Computed values

PBEsol on r2SCAN geometries predicts that Hf on W's site in W (Pm-3n) (the lowest of the inequivalent sites) (remark: not checked against measurements) has a heat of solution of Hf from bulk hafnium of 0.11 eV.
RPBE on rescaled r2SCAN geometries predicts that interstitial Cl in Ag (Fm-3m) (most stable site, Cl next to 6 Ag, Cl taken from Cl2 gas) (remark: not checked against measurements) has a solution energy E_sol excluding zero-point energy of 2.12 eV and a solution energy including r2SCAN zero-point energy of 2.15 eV.
RPBE on r2SCAN geometries gives the point defect Cd_C in trigonal CTa₂ (#164) (rich limits from the elemental reference phases or the onset of spontaneous vacancy formation, neglecting secondary compound phases) (remark: not checked against measurements) a solution energy of Cd under Ta-rich conditions, relative to bulk Cd of 7.50 eV and a solution energy of Cd under C-rich conditions, relative to bulk Cd of 9.48 eV.
r²SCAN predicts that the point defect Na_Ir in orthorhombic IrSi (#62) (rich limits from the elemental reference phases or the onset of spontaneous vacancy formation, neglecting secondary compound phases) (remark: not checked against measurements) has a solution energy of Na under Ir-rich conditions, relative to bulk Na of 2.32 eV and a solution energy of Na under Si-rich conditions, relative to bulk Na of 0.85 eV.
RPBE on rescaled r2SCAN geometries gives vacancy-trapped boron in cubic V (#229) (14 vanadium atoms adjacent to B, counting the energy to form the vacancy, referenced to rhombohedral α-boron) (remark: not checked against measurements; run without spin, though r2SCAN would give the crystal moments) a solution energy E_sol excluding zero-point energy of 0.46 eV.
RPBE on rescaled r2SCAN geometries gives one Ar atom captured by the Au monovacancy in cubic Al₂Au (#225) (Ar coordination: 8 Al, includes vacancy creation, reference states: gaseous Ar, pure element for removed Au) (remark: not checked against measurements) a solution energy E_sol excluding zero-point energy of 6.95 eV and a solution energy including r2SCAN zero-point energy of 6.98 eV.
RPBE on r2SCAN geometries gives the point defect Re_Os in cubic AlOs (#221) (rich limits from the elemental reference phases or the onset of spontaneous vacancy formation, neglecting secondary compound phases) (remark: not checked against measurements) a solution energy of Re under Os-rich conditions, relative to bulk Re of 0.70 eV and a solution energy of Re under Al-rich conditions, relative to bulk Re of -0.03 eV.
RPBE on r2SCAN geometries predicts that interstitial V in TiSi2 (Fddd) (remark: not checked against measurements) has a heat of solution of V from bulk vanadium of 2.51 eV.